Computed values

wurtzite aluminum arsenide by PBEsol+SOC (remark: doubtful: it includes the strain energy of another functional's geometry) => energy difference ΔE with respect to the zincblende phase 4.95 meV atom⁻¹
wurtzite boron phosphide by RPA@r2SCAN => energy difference ΔE with respect to the zincblende phase 15.14 meV atom⁻¹